Relaxed structures from a DFT study of Ni on W's site beside a vacancy of Se in free-standing monolayer 2H-WSe2

They can include metastable forms and reference structures, such as a clean host or a free molecule. Learned potentials proposed many of the starting structures, and made any amorphous part.

A slab (NiSe71W35, charge +2, net moment 2 μB), relaxed in r2SCAN+rVV10:
107
Lattice="19.7951 0 0 -9.8975 17.143 0 0 0 19" pbc="T T F"
Se 3.329 1.921 7.789
Se 6.612 1.923 7.83
Se 9.897 1.913 7.827
Se 13.182 1.923 7.83
Se 16.466 1.921 7.789
Se -1.67 4.779 7.783
Se 1.67 4.779 7.783
Se 4.958 4.783 7.844
Se 8.253 4.769 7.837
Se 11.542 4.769 7.836
Se 14.836 4.783 7.844
Se -3.308 7.626 7.831
Se 3.307 7.626 7.831
Se 6.602 7.621 7.829
Se 9.897 7.617 7.831
Se 13.192 7.621 7.829
Se -4.94 10.463 7.823
Se -1.644 10.47 7.824
Se 1.644 10.47 7.824
Se 4.939 10.463 7.823
Se 8.243 10.46 7.817
Se 11.552 10.46 7.817
Se -6.553 13.285 7.777
Se -3.283 13.324 7.822
Se 0 13.331 7.821
Se 3.282 13.324 7.822
Se 6.553 13.285 7.777
Se 9.897 13.307 7.798
Se -8.178 16.142 7.8
Se 8.178 16.142 7.8
Se -4.905 16.174 7.784
Se -1.641 16.197 7.825
Se 1.641 16.197 7.825
Se 4.905 16.174 7.783
Se 0 7.601 7.854
Se 0 1.595 8.884
W -8.172 14.231 9.443
W 8.172 14.231 9.443
Ni 9.897 16.436 9.351
W 3.398 0.028 9.452
W 6.597 0.003 9.486
W 9.897 0.012 9.495
W 13.198 0.003 9.486
W 16.396 0.028 9.452
W 4.956 2.864 9.498
W 8.258 2.862 9.502
W 11.537 2.862 9.502
W 14.838 2.864 9.498
W 1.827 3.01 9.499
W 17.967 3.011 9.499
W -3.29 5.732 9.509
W 0 5.655 9.5
W 3.29 5.732 9.509
W 6.608 5.727 9.505
W 9.897 5.721 9.504
W 13.187 5.727 9.505
W -1.661 8.574 9.499
W 1.66 8.573 9.499
W 4.955 8.571 9.5
W 8.248 8.571 9.496
W 11.547 8.571 9.496
W 14.84 8.572 9.5
W -6.593 11.421 9.483
W -3.294 11.42 9.491
W 0 11.428 9.493
W 3.293 11.42 9.491
W 6.592 11.421 9.483
W 9.897 11.415 9.474
W -4.951 14.279 9.473
W -1.642 14.288 9.489
W 1.642 14.288 9.489
W 4.951 14.279 9.473
Se -8.273 16.221 11.004
Se 8.272 16.221 11.004
Se 0 7.604 11.145
Se -3.297 13.333 11.147
Se 3.297 13.333 11.147
Se 9.897 13.344 11.104
Se 3.302 1.89 11.178
Se 6.606 1.908 11.162
Se 9.897 1.906 11.173
Se 13.188 1.908 11.161
Se 16.493 1.89 11.178
Se -1.651 4.78 11.223
Se 1.651 4.78 11.223
Se 4.959 4.775 11.163
Se 8.253 4.767 11.173
Se 11.541 4.767 11.173
Se 14.836 4.775 11.163
Se -3.307 7.635 11.173
Se 3.307 7.635 11.173
Se 6.604 7.629 11.173
Se 9.897 7.626 11.169
Se 13.19 7.629 11.173
Se -4.948 10.479 11.16
Se -1.647 10.478 11.165
Se 1.647 10.478 11.165
Se 4.947 10.479 11.16
Se 8.25 10.481 11.154
Se 11.544 10.481 11.154
Se -6.582 13.32 11.158
Se 0 13.335 11.16
Se 6.582 13.32 11.158
Se -4.937 16.175 11.157
Se -1.65 16.194 11.156
Se 1.65 16.194 11.156
Se 4.937 16.175 11.157

A slab (NiSe71W35, charge +2), relaxed in r2SCAN+rVV10:
107
Lattice="19.7951 0 0 -9.8975 17.143 0 0 0 19" pbc="T T F"
Se 3.283 1.93 7.826
Se 16.512 1.93 7.827
Se -1.663 4.817 7.778
Se 1.662 4.817 7.778
Se -6.561 13.283 7.821
Se 6.56 13.284 7.821
Se 9.897 13.294 7.833
Se -8.195 16.125 7.808
Se 8.194 16.125 7.809
Se -4.909 16.171 7.806
Se 4.908 16.171 7.807
Se 6.595 1.925 7.861
Se 9.897 1.918 7.875
Se 13.199 1.925 7.862
Se 4.954 4.774 7.87
Se 8.248 4.766 7.886
Se 11.547 4.766 7.887
Se 14.84 4.774 7.871
Se -3.309 7.63 7.87
Se 0 7.644 7.862
Se 3.308 7.63 7.87
Se 6.602 7.615 7.876
Se 9.897 7.608 7.886
Se 13.193 7.615 7.877
Se -4.944 10.463 7.871
Se -1.649 10.487 7.861
Se 1.648 10.487 7.861
Se 4.944 10.463 7.871
Se 8.244 10.452 7.868
Se 11.55 10.452 7.868
Se -3.287 13.33 7.861
Se 0 13.34 7.862
Se 3.286 13.33 7.861
Se -1.644 16.203 7.865
Se 1.644 16.203 7.865
Se 0 1.67 8.202
Ni 9.897 16.583 9.339
W -1.616 3.015 9.438
W 1.616 3.015 9.438
W 3.361 0.006 9.452
W 6.579 0.009 9.517
W 9.897 0.014 9.537
W 13.215 0.009 9.517
W 16.433 0.006 9.452
W 4.925 2.865 9.517
W 8.241 2.856 9.545
W 11.553 2.856 9.545
W 14.869 2.865 9.517
W -3.278 5.713 9.533
W 0 5.69 9.498
W 3.277 5.713 9.532
W 6.592 5.721 9.549
W 13.203 5.721 9.549
W -1.657 8.587 9.528
W 1.657 8.587 9.528
W 4.955 8.566 9.544
W 8.245 8.564 9.549
W 11.549 8.564 9.549
W 14.84 8.566 9.544
W -3.297 11.429 9.533
W 0 11.435 9.532
W 3.296 11.429 9.533
W 6.599 11.421 9.53
W 9.897 11.413 9.524
W 13.196 11.421 9.531
W -8.194 14.237 9.477
W 8.193 14.237 9.477
W -4.958 14.287 9.509
W -1.647 14.296 9.529
W 1.646 14.296 9.529
W 4.957 14.287 9.509
W 9.897 5.711 9.555
Se -8.302 16.252 11.016
Se 8.302 16.252 11.016
Se 3.157 1.921 11.125
Se 16.637 1.921 11.125
Se 9.897 13.351 11.15
Se 6.564 1.907 11.195
Se 9.897 1.907 11.213
Se 13.23 1.907 11.195
Se -1.607 4.767 11.211
Se 1.607 4.767 11.211
Se 4.928 4.756 11.197
Se 8.24 4.758 11.216
Se 11.554 4.758 11.217
Se 14.866 4.756 11.197
Se -3.292 7.619 11.201
Se 0 7.612 11.171
Se 3.292 7.619 11.201
Se 6.595 7.619 11.222
Se 9.897 7.615 11.22
Se 13.199 7.619 11.222
Se -4.947 10.478 11.203
Se -1.648 10.483 11.202
Se 1.648 10.483 11.202
Se 4.946 10.478 11.203
Se 8.249 10.477 11.204
Se 11.545 10.477 11.205
Se -6.592 13.333 11.193
Se -3.304 13.345 11.187
Se 0 13.343 11.198
Se 3.304 13.345 11.187
Se 6.591 13.333 11.193
Se -4.966 16.195 11.179
Se -1.662 16.204 11.192
Se 1.661 16.204 11.192
Se 4.966 16.195 11.179

A slab (NiSe71W35, charge +2, net moment 2 μB), relaxed in r2SCAN+rVV10:
107
Lattice="19.7951 0 0 -9.8975 17.143 0 0 0 19" pbc="T T F"
Se 3.329 1.926 7.788
Se 6.613 1.927 7.829
Se 9.898 1.917 7.827
Se 13.183 1.927 7.832
Se 16.465 1.926 7.793
Se -1.671 4.782 7.788
Se 1.669 4.783 7.786
Se 4.958 4.787 7.844
Se 8.253 4.773 7.836
Se 11.543 4.773 7.838
Se 14.837 4.786 7.847
Se -3.307 7.628 7.833
Se 3.306 7.629 7.831
Se 6.602 7.624 7.828
Se 9.898 7.62 7.829
Se 13.193 7.623 7.829
Se -4.939 10.465 7.821
Se -1.644 10.472 7.824
Se 1.644 10.473 7.824
Se 4.939 10.466 7.822
Se 8.242 10.464 7.814
Se 11.552 10.463 7.814
Se -6.553 13.289 7.773
Se -3.282 13.327 7.819
Se 0 13.334 7.819
Se 3.282 13.328 7.821
Se 6.552 13.29 7.775
Se 9.897 13.312 7.794
Se -8.177 16.147 7.795
Se 8.175 16.147 7.798
Se -4.904 16.178 7.78
Se -1.64 16.201 7.823
Se 1.641 16.201 7.825
Se 4.904 16.179 7.784
Se 0 7.603 7.855
Se -0.001 1.603 8.869
Ni 9.897 16.44 9.346
W 3.399 0.032 9.449
W -8.172 14.235 9.439
W 8.172 14.236 9.44
W 6.597 0.007 9.484
W 9.897 0.015 9.495
W 13.197 0.007 9.488
W 16.396 0.032 9.453
W 4.957 2.868 9.497
W 8.258 2.865 9.501
W 11.537 2.865 9.503
W 14.838 2.868 9.501
W 1.827 3.013 9.5
W 17.968 3.013 9.503
W -3.291 5.735 9.513
W 0 5.659 9.503
W 3.29 5.735 9.511
W 6.608 5.731 9.505
W 9.897 5.725 9.504
W 13.187 5.731 9.507
W -1.661 8.577 9.5
W 1.66 8.577 9.5
W 4.955 8.575 9.499
W 8.248 8.575 9.494
W 11.547 8.575 9.495
W 14.84 8.575 9.5
W -6.593 11.425 9.48
W -3.294 11.424 9.489
W 0 11.431 9.492
W 3.293 11.424 9.49
W 6.592 11.425 9.481
W 9.897 11.419 9.471
W -4.951 14.282 9.47
W -1.642 14.291 9.487
W 1.641 14.291 9.488
W 4.951 14.282 9.473
Se -8.273 16.227 11
Se 8.274 16.226 11.002
Se 0 7.609 11.147
Se -3.298 13.337 11.144
Se 3.297 13.337 11.146
Se 9.898 13.348 11.1
Se 3.303 1.893 11.177
Se 6.607 1.911 11.16
Se 9.896 1.909 11.174
Se 13.187 1.911 11.164
Se 16.492 1.893 11.182
Se -1.651 4.784 11.227
Se 1.652 4.784 11.225
Se 4.96 4.779 11.163
Se 8.253 4.771 11.172
Se 11.54 4.771 11.174
Se 14.835 4.78 11.166
Se -3.308 7.64 11.175
Se 3.307 7.639 11.173
Se 6.605 7.633 11.172
Se 9.897 7.63 11.167
Se 13.189 7.634 11.173
Se -4.948 10.484 11.158
Se -1.647 10.483 11.164
Se 1.647 10.482 11.164
Se 4.948 10.483 11.159
Se 8.251 10.485 11.151
Se 11.544 10.486 11.151
Se -6.583 13.324 11.154
Se -0.001 13.338 11.159
Se 6.583 13.324 11.156
Se -4.937 16.178 11.154
Se -1.651 16.197 11.155
Se 1.649 16.197 11.157
Se 4.936 16.177 11.158

A slab (NiSe71W35, charge +2, net moment 4 μB), relaxed in r2SCAN+rVV10:
107
Lattice="19.7951 0 0 -9.8975 17.143 0 0 0 19" pbc="T T F"
Se 3.352 1.889 7.783
Se 6.625 1.907 7.832
Se 9.897 1.902 7.83
Se 13.172 1.91 7.834
Se 16.443 1.885 7.78
Se -1.663 4.78 7.785
Se 1.665 4.78 7.779
Se 4.959 4.776 7.835
Se 8.256 4.77 7.832
Se 11.545 4.765 7.829
Se 14.832 4.775 7.842
Se -3.307 7.633 7.82
Se 3.306 7.637 7.821
Se 6.607 7.626 7.832
Se 9.895 7.622 7.835
Se 13.192 7.628 7.832
Se -4.948 10.472 7.832
Se -1.646 10.472 7.831
Se 1.646 10.47 7.83
Se 4.942 10.474 7.834
Se 8.247 10.481 7.829
Se 11.549 10.476 7.836
Se -6.571 13.312 7.809
Se -3.288 13.323 7.839
Se -0.001 13.328 7.832
Se 3.286 13.327 7.834
Se 6.57 13.309 7.813
Se 9.896 13.334 7.849
Se -4.915 16.164 7.81
Se -1.642 16.191 7.834
Se 1.643 16.186 7.832
Se 4.914 16.167 7.822
Se -0.004 7.6 7.851
Se -8.225 16.198 7.903
Se 8.228 16.199 7.899
W 3.419 0.031 9.499
W 9.902 -0.001 9.503
W 16.388 0.032 9.502
Se 0 1.623 9.495
W 4.98 2.856 9.498
W 8.263 2.865 9.501
W 11.53 2.863 9.503
W 14.824 2.851 9.501
W 1.921 3.008 9.495
W 17.866 3.005 9.498
W -3.302 5.749 9.499
W 0.006 5.661 9.497
W 3.302 5.749 9.497
W 6.604 5.721 9.499
W 9.905 5.715 9.501
W 13.183 5.726 9.502
W -4.947 8.572 9.501
W -1.665 8.57 9.499
W 1.656 8.568 9.498
W 4.953 8.572 9.499
W 8.249 8.586 9.501
W 11.544 8.572 9.502
W -6.589 11.433 9.502
W -3.298 11.416 9.501
W 0.002 11.423 9.501
W 3.29 11.425 9.501
W 6.594 11.423 9.502
W 9.894 11.421 9.502
W -8.176 14.24 9.501
W 8.175 14.248 9.502
W -4.947 14.274 9.501
W -1.641 14.287 9.502
W 1.641 14.283 9.502
W 4.942 14.266 9.502
Ni 9.897 16.449 9.501
W -3.297 17.135 9.5
W 3.284 17.141 9.503
Se -0.003 7.598 11.145
Se -8.225 16.2 11.099
Se 8.23 16.199 11.104
Se 3.349 1.89 11.212
Se 6.623 1.908 11.168
Se 9.895 1.903 11.174
Se 13.172 1.91 11.17
Se 16.446 1.886 11.221
Se -1.661 4.779 11.211
Se 1.665 4.779 11.213
Se 4.957 4.776 11.16
Se 8.254 4.771 11.169
Se 11.545 4.766 11.175
Se 14.833 4.775 11.16
Se -3.306 7.632 11.179
Se 3.305 7.635 11.175
Se 6.605 7.625 11.168
Se 9.895 7.622 11.168
Se 13.193 7.628 11.171
Se -4.947 10.471 11.171
Se -1.646 10.471 11.169
Se 1.646 10.467 11.17
Se 4.942 10.472 11.167
Se 8.247 10.48 11.174
Se 11.549 10.476 11.167
Se -6.571 13.313 11.194
Se -3.288 13.323 11.164
Se -0.002 13.327 11.171
Se 3.286 13.325 11.17
Se 6.57 13.309 11.191
Se 9.896 13.334 11.155
Se -4.916 16.165 11.19
Se -1.644 16.191 11.17
Se 1.643 16.186 11.174
Se 4.914 16.167 11.183

A slab (NiSe71W35), relaxed in r2SCAN+rVV10:
107
Lattice="19.7951 0 0 -9.8975 17.143 0 0 0 19" pbc="T T F"
Se 3.339 1.941 7.796
Se 16.456 1.941 7.796
Se -1.666 4.754 7.83
Se 1.665 4.754 7.83
Se -6.549 13.283 7.806
Se 6.548 13.283 7.806
Se 9.897 13.319 7.829
Se -8.162 16.137 7.791
Se 8.161 16.137 7.791
Se -4.905 16.175 7.807
Se 4.904 16.175 7.807
Se 6.61 1.92 7.859
Se 9.897 1.913 7.869
Se 13.184 1.92 7.859
Se 4.958 4.782 7.874
Se 8.251 4.77 7.876
Se 11.544 4.77 7.876
Se 14.836 4.782 7.875
Se -3.3 7.616 7.867
Se 0 7.602 7.873
Se 3.299 7.616 7.867
Se 6.599 7.62 7.875
Se 9.897 7.618 7.88
Se 13.195 7.62 7.875
Se -4.938 10.458 7.867
Se -1.645 10.465 7.861
Se 1.644 10.464 7.862
Se 4.937 10.458 7.867
Se 8.243 10.464 7.859
Se 11.551 10.464 7.859
Se -3.28 13.32 7.853
Se 0 13.325 7.858
Se 3.279 13.32 7.853
Se -1.638 16.192 7.852
Se 1.638 16.192 7.853
Se 0 1.577 8.387
Ni 9.897 16.458 9.317
W 3.389 0.07 9.449
W 16.405 0.07 9.449
W 9.897 0.001 9.526
W 1.72 2.892 9.471
W 4.946 2.864 9.518
W 8.249 2.862 9.536
W 11.545 2.862 9.536
W 14.849 2.864 9.518
W 18.074 2.893 9.472
W -3.287 5.719 9.538
W 0 5.668 9.52
W 3.286 5.719 9.538
W 6.604 5.723 9.543
W 9.897 5.716 9.545
W 13.19 5.723 9.543
W -4.945 8.563 9.539
W -1.654 8.565 9.531
W 1.653 8.565 9.531
W 4.944 8.563 9.539
W 8.245 8.576 9.539
W 11.55 8.576 9.539
W -6.592 11.425 9.52
W -3.29 11.421 9.526
W 0 11.422 9.527
W 3.29 11.421 9.526
W 6.592 11.425 9.52
W 9.897 11.426 9.509
W -8.162 14.259 9.459
W -4.948 14.275 9.498
W -1.644 14.288 9.52
W 1.643 14.288 9.52
W 4.947 14.275 9.498
W 8.162 14.259 9.459
W -3.295 17.138 9.51
W 3.294 17.138 9.51
Se -8.294 16.275 10.981
Se 8.294 16.276 10.981
Se 9.897 13.382 11.117
Se 3.263 1.911 11.178
Se 6.591 1.9 11.185
Se 9.897 1.902 11.198
Se 13.204 1.9 11.185
Se 16.531 1.911 11.178
Se -1.63 4.722 11.196
Se 1.63 4.722 11.195
Se 4.945 4.763 11.193
Se 8.247 4.761 11.209
Se 11.547 4.761 11.209
Se 14.849 4.763 11.193
Se -3.292 7.613 11.206
Se 0 7.589 11.179
Se 3.292 7.613 11.206
Se 6.598 7.625 11.209
Se 9.897 7.626 11.205
Se 13.197 7.625 11.209
Se -4.945 10.477 11.192
Se -1.646 10.47 11.196
Se 1.645 10.47 11.196
Se 4.944 10.477 11.192
Se 8.252 10.493 11.19
Se 11.543 10.493 11.19
Se -6.587 13.338 11.182
Se -3.3 13.337 11.177
Se 0 13.333 11.188
Se 3.299 13.337 11.177
Se 6.586 13.338 11.182
Se -4.957 16.191 11.161
Se -1.654 16.192 11.186
Se 1.653 16.192 11.187
Se 4.957 16.191 11.161

A slab (NiSe71W35, net moment 2 μB), relaxed in r2SCAN+rVV10:
107
Lattice="19.7951 0 0 -9.8975 17.143 0 0 0 19" pbc="T T F"
Se 3.371 1.904 7.775
Se 6.629 1.908 7.836
Se 9.9 1.904 7.831
Se 13.176 1.908 7.835
Se 16.449 1.887 7.79
Se -1.659 4.779 7.786
Se 1.664 4.76 7.799
Se 4.96 4.783 7.85
Se 8.256 4.769 7.831
Se 11.543 4.768 7.833
Se 14.839 4.78 7.846
Se -3.305 7.637 7.825
Se 3.304 7.633 7.823
Se 6.603 7.627 7.833
Se 9.898 7.626 7.835
Se 13.193 7.628 7.833
Se -4.945 10.478 7.835
Se -1.646 10.471 7.831
Se 1.642 10.47 7.831
Se 4.94 10.47 7.834
Se 8.246 10.479 7.834
Se 11.548 10.481 7.835
Se -6.573 13.32 7.811
Se -3.29 13.329 7.838
Se -0.002 13.327 7.832
Se 3.284 13.323 7.836
Se 6.564 13.307 7.81
Se 9.898 13.34 7.849
Se -4.922 16.177 7.821
Se -1.642 16.188 7.83
Se 1.64 16.187 7.832
Se 4.908 16.165 7.814
Se 0.002 7.595 7.861
Se -8.243 16.226 7.915
Se 8.211 16.194 7.899
W 9.897 -0.001 9.499
W 16.375 0.029 9.499
W 3.41 0.073 9.5
Se 0.002 1.571 9.501
W 4.978 2.853 9.5
W 8.267 2.865 9.5
W 11.536 2.862 9.499
W 14.826 2.852 9.499
W 1.918 2.958 9.5
W 17.894 3 9.5
W 0 5.651 9.5
W 6.617 5.728 9.5
W 9.899 5.72 9.499
W 13.184 5.727 9.499
W -3.293 5.751 9.5
W 3.29 5.753 9.5
W -4.95 8.577 9.5
W -1.662 8.574 9.5
W 1.665 8.574 9.5
W 4.947 8.571 9.5
W 8.248 8.579 9.499
W 11.548 8.579 9.499
W -6.593 11.434 9.5
W -3.291 11.423 9.5
W -0.002 11.424 9.5
W 3.288 11.419 9.499
W 6.587 11.425 9.499
W 9.896 11.428 9.499
W 8.167 14.237 9.499
W -8.176 14.254 9.499
W -4.949 14.276 9.5
W -1.641 14.287 9.499
W 1.639 14.283 9.499
W 4.94 14.271 9.499
Ni 9.872 16.422 9.5
W -3.283 17.134 9.5
W 3.286 17.135 9.499
Se 0.003 7.595 11.14
Se 9.897 13.34 11.15
Se -8.243 16.225 11.084
Se 8.211 16.193 11.1
Se 3.372 1.904 11.225
Se 6.63 1.908 11.163
Se 9.901 1.904 11.168
Se 13.176 1.907 11.164
Se 16.448 1.887 11.21
Se -1.66 4.779 11.215
Se 1.664 4.76 11.202
Se 4.96 4.783 11.15
Se 8.256 4.769 11.168
Se 11.543 4.768 11.166
Se 14.839 4.779 11.153
Se -3.306 7.637 11.175
Se 3.304 7.633 11.177
Se 6.604 7.627 11.167
Se 9.898 7.626 11.163
Se 13.193 7.628 11.166
Se -4.945 10.478 11.164
Se -1.646 10.472 11.169
Se 1.642 10.471 11.169
Se 4.941 10.471 11.165
Se 8.246 10.479 11.164
Se 11.548 10.481 11.164
Se -6.573 13.32 11.188
Se -3.29 13.329 11.161
Se -0.002 13.328 11.167
Se 3.284 13.323 11.162
Se 6.563 13.307 11.188
Se -4.922 16.177 11.179
Se -1.642 16.188 11.168
Se 1.64 16.187 11.166
Se 4.908 16.164 11.184

A slab (NiSe71W35, net moment 2 μB), relaxed in r2SCAN+rVV10:
107
Lattice="19.7951 0 0 -9.8975 17.143 0 0 0 19" pbc="T T F"
Se 3.274 1.927 7.831
Se 16.52 1.927 7.831
Se -1.661 4.826 7.783
Se 1.66 4.825 7.783
Se -6.564 13.282 7.824
Se 6.563 13.282 7.824
Se 9.897 13.27 7.826
Se -8.2 16.117 7.798
Se 8.198 16.116 7.798
Se -4.917 16.17 7.813
Se 4.915 16.17 7.813
Se 6.586 1.921 7.87
Se 9.897 1.915 7.883
Se 13.208 1.921 7.87
Se 4.946 4.773 7.873
Se 8.245 4.76 7.891
Se 11.549 4.76 7.891
Se 14.849 4.773 7.874
Se -3.305 7.637 7.867
Se 3.304 7.637 7.867
Se 6.596 7.61 7.881
Se 9.897 7.602 7.888
Se 13.198 7.61 7.881
Se 0 7.658 7.856
Se 8.24 10.444 7.87
Se 11.554 10.444 7.87
Se -4.941 10.463 7.869
Se -1.648 10.492 7.863
Se 1.647 10.492 7.863
Se 4.94 10.463 7.87
Se -3.288 13.331 7.863
Se 0 13.345 7.865
Se 3.287 13.331 7.863
Se -1.646 16.203 7.869
Se 1.645 16.203 7.87
Se -0.001 1.653 8.263
Ni 9.896 16.482 9.346
W -1.606 3.013 9.437
W 1.606 3.011 9.438
W 3.348 0 9.453
W 6.578 0.002 9.521
W 9.897 0.01 9.54
W 13.216 0.002 9.521
W 16.446 -0.001 9.453
W 4.914 2.866 9.52
W 8.237 2.853 9.548
W 11.557 2.853 9.549
W 14.88 2.866 9.521
W -3.278 5.731 9.531
W 0 5.724 9.495
W 3.277 5.731 9.531
W 6.588 5.713 9.549
W 13.207 5.713 9.55
W -4.947 8.57 9.543
W -1.654 8.591 9.527
W 1.653 8.591 9.527
W 4.946 8.57 9.543
W 8.244 8.556 9.548
W 11.551 8.556 9.548
W -6.589 11.416 9.529
W -3.297 11.43 9.532
W 0 11.442 9.532
W 3.297 11.43 9.532
W 6.589 11.416 9.529
W 9.897 11.401 9.522
W 8.211 14.211 9.473
W 11.583 14.211 9.473
W -4.956 14.283 9.509
W -1.648 14.295 9.53
W 1.647 14.295 9.531
W 4.954 14.283 9.509
W 9.897 5.705 9.557
Se -8.311 16.239 11.017
Se 8.309 16.239 11.017
Se 3.156 1.909 11.123
Se 16.64 1.909 11.123
Se 6.555 1.904 11.194
Se 9.897 1.905 11.212
Se 13.239 1.904 11.194
Se -1.605 4.779 11.201
Se 1.605 4.778 11.201
Se 4.918 4.757 11.197
Se 8.237 4.754 11.216
Se 11.557 4.754 11.216
Se 14.876 4.757 11.197
Se -3.288 7.626 11.202
Se 0 7.625 11.175
Se 3.287 7.626 11.202
Se 6.589 7.615 11.216
Se 9.897 7.611 11.217
Se 13.205 7.615 11.216
Se -4.944 10.478 11.203
Se -1.647 10.488 11.199
Se 1.647 10.488 11.199
Se 4.943 10.478 11.203
Se 8.246 10.471 11.199
Se 11.549 10.47 11.199
Se -6.598 13.33 11.187
Se -3.307 13.344 11.187
Se -0.001 13.347 11.198
Se 3.306 13.344 11.187
Se 6.597 13.33 11.187
Se 9.897 13.326 11.154
Se -4.977 16.192 11.176
Se -1.664 16.202 11.193
Se 1.663 16.202 11.194
Se 4.976 16.192 11.176

A slab (NiSe71W35, net moment 4 μB), relaxed in r2SCAN+rVV10:
107
Lattice="19.7951 0 0 -9.8975 17.143 0 0 0 19" pbc="T T F"
Se 3.317 1.879 7.814
Se 6.611 1.907 7.835
Se 9.897 1.905 7.833
Se 13.183 1.907 7.834
Se 16.478 1.878 7.814
Se -1.659 4.815 7.771
Se 1.659 4.815 7.771
Se 4.952 4.775 7.848
Se 8.251 4.763 7.837
Se 11.544 4.763 7.837
Se 14.843 4.775 7.847
Se -3.309 7.646 7.826
Se 3.309 7.646 7.827
Se 6.601 7.621 7.835
Se 9.897 7.617 7.837
Se 13.193 7.621 7.835
Se -4.945 10.476 7.833
Se -1.645 10.481 7.832
Se 1.645 10.481 7.832
Se 4.944 10.475 7.833
Se 8.245 10.467 7.837
Se 11.55 10.467 7.837
Se -6.576 13.309 7.82
Se -3.288 13.325 7.838
Se 0 13.333 7.833
Se 3.288 13.325 7.838
Se 6.575 13.308 7.82
Se 9.897 13.309 7.834
Se -4.909 16.161 7.81
Se -1.643 16.19 7.837
Se 1.642 16.19 7.836
Se 4.909 16.161 7.809
Se 0 7.623 7.858
Se -8.23 16.189 7.893
Se 8.23 16.188 7.893
W 9.897 0.004 9.502
Se -0.001 1.638 9.497
W 4.966 2.85 9.501
W 14.829 2.85 9.501
W 8.256 2.856 9.503
W 11.539 2.856 9.502
W 1.883 3.066 9.499
W 17.911 3.067 9.499
W 0 5.686 9.5
W 6.605 5.722 9.503
W 9.897 5.714 9.503
W 13.189 5.721 9.502
W -3.291 5.761 9.501
W 3.291 5.761 9.501
W -4.953 8.579 9.502
W -1.665 8.586 9.502
W 1.664 8.586 9.502
W 4.953 8.579 9.502
W 8.247 8.567 9.503
W 11.547 8.567 9.502
W -6.588 11.421 9.501
W -3.294 11.423 9.502
W 0 11.432 9.502
W 3.293 11.422 9.502
W 6.587 11.421 9.501
W 9.897 11.414 9.501
W -8.207 14.219 9.499
W 8.206 14.218 9.499
W -4.94 14.276 9.501
W -1.642 14.284 9.502
W 1.642 14.284 9.502
W 4.939 14.276 9.501
Ni 9.897 16.424 9.497
W -6.492 17.123 9.499
W -3.294 17.138 9.502
W 3.294 17.137 9.501
W 6.491 17.123 9.499
Se 0 7.621 11.145
Se -8.232 16.19 11.102
Se 8.23 16.19 11.102
Se 3.315 1.878 11.185
Se 6.61 1.906 11.169
Se 9.897 1.904 11.172
Se 13.185 1.906 11.168
Se 16.479 1.878 11.185
Se -1.658 4.814 11.229
Se 1.658 4.813 11.229
Se 4.951 4.774 11.156
Se 8.251 4.763 11.168
Se 11.544 4.763 11.168
Se 14.844 4.774 11.155
Se -3.309 7.645 11.177
Se 3.308 7.645 11.177
Se 6.601 7.621 11.17
Se 9.897 7.617 11.168
Se 13.194 7.621 11.17
Se -4.945 10.476 11.17
Se -1.646 10.481 11.172
Se 1.645 10.481 11.172
Se 4.945 10.476 11.17
Se 8.245 10.469 11.166
Se 11.55 10.468 11.166
Se -6.577 13.31 11.181
Se -3.289 13.325 11.165
Se 0 13.333 11.171
Se 3.289 13.325 11.165
Se 6.576 13.31 11.181
Se 9.897 13.31 11.165
Se -4.912 16.162 11.191
Se -1.644 16.19 11.167
Se 1.643 16.19 11.167
Se 4.91 16.162 11.191

A slab (NiSe71W35, charge +1, net moment 3 μB), relaxed in r2SCAN+rVV10:
107
Lattice="19.7951 0 0 -9.8975 17.143 0 0 0 19" pbc="T T F"
Se 3.352 1.888 7.785
Se 6.623 1.91 7.832
Se 9.897 1.906 7.826
Se 13.172 1.91 7.831
Se 16.443 1.887 7.784
Se -1.662 4.779 7.783
Se 1.662 4.779 7.784
Se 4.963 4.78 7.843
Se 8.255 4.769 7.831
Se 11.539 4.769 7.831
Se 14.832 4.78 7.841
Se -3.308 7.633 7.826
Se 3.308 7.633 7.827
Se 6.604 7.628 7.83
Se 9.897 7.625 7.832
Se 13.19 7.628 7.829
Se -4.945 10.474 7.832
Se -1.645 10.471 7.83
Se 1.645 10.471 7.83
Se 4.944 10.474 7.832
Se 8.247 10.478 7.833
Se 11.548 10.478 7.833
Se -6.57 13.312 7.812
Se -3.288 13.325 7.836
Se 0 13.328 7.83
Se 3.287 13.324 7.836
Se 6.57 13.311 7.811
Se 9.897 13.337 7.846
Se -4.912 16.167 7.813
Se -1.642 16.189 7.832
Se 1.641 16.189 7.832
Se 4.912 16.167 7.812
Se 0 7.599 7.858
Se -8.226 16.203 7.903
Se 8.226 16.203 7.903
W 3.418 0.031 9.5
W 9.897 0.006 9.498
W 16.377 0.031 9.499
Se -0.001 1.629 9.502
W 4.977 2.856 9.5
W 8.264 2.861 9.499
W 11.531 2.861 9.498
W 14.818 2.857 9.499
W 1.927 3.008 9.501
W 17.867 3.009 9.5
W -3.298 5.743 9.499
W 0 5.656 9.5
W 3.298 5.742 9.501
W 6.612 5.728 9.5
W 9.897 5.723 9.498
W 13.183 5.728 9.498
W -1.663 8.572 9.5
W 1.662 8.572 9.5
W 4.954 8.575 9.5
W 8.249 8.577 9.499
W 11.546 8.577 9.499
W 14.841 8.576 9.499
W -6.592 11.427 9.499
W -3.293 11.419 9.499
W 0 11.425 9.499
W 3.292 11.419 9.499
W 6.591 11.427 9.499
W 9.897 11.426 9.499
W -8.177 14.245 9.499
W 8.177 14.245 9.499
W -4.945 14.275 9.499
W -1.641 14.284 9.499
W 1.64 14.284 9.499
W 4.945 14.275 9.499
Ni 9.897 16.454 9.5
W -3.291 17.14 9.499
W 3.291 17.14 9.498
Se 0 7.6 11.142
Se -8.226 16.202 11.097
Se 8.225 16.202 11.097
Se 3.353 1.888 11.216
Se 6.624 1.91 11.166
Se 9.898 1.906 11.171
Se 13.171 1.91 11.165
Se 16.442 1.887 11.215
Se -1.663 4.779 11.217
Se 1.662 4.779 11.217
Se 4.964 4.78 11.157
Se 8.255 4.769 11.166
Se 11.54 4.769 11.166
Se 14.831 4.78 11.156
Se -3.309 7.633 11.173
Se 3.308 7.633 11.174
Se 6.605 7.628 11.169
Se 9.897 7.625 11.166
Se 13.19 7.628 11.168
Se -4.945 10.474 11.166
Se -1.645 10.471 11.169
Se 1.645 10.472 11.169
Se 4.945 10.474 11.167
Se 8.247 10.478 11.165
Se 11.548 10.478 11.165
Se -6.57 13.311 11.187
Se -3.287 13.325 11.162
Se 0 13.329 11.168
Se 3.287 13.325 11.162
Se 6.57 13.311 11.187
Se 9.897 13.337 11.152
Se -4.911 16.167 11.187
Se -1.642 16.19 11.166
Se 1.641 16.19 11.165
Se 4.911 16.167 11.186
